First-principles data

crystal & system & method & Bader charge on the Co atom [e] & μ_Co (Hirshfeld) [Bohr magnetons] & total magnetization [Bohr magnetons] & r$_{min}$(Co–S) [Å] & r$_{min}$(Co–Pt) [Å] \\
\hline
one Co atom on free-standing monolayer 1T-PtS2 with one S vacancy in the upper face & where it lands from below & r2SCAN+rVV10 & 0.85 & 2.31 & 3 & 2.19 & 2.50 \\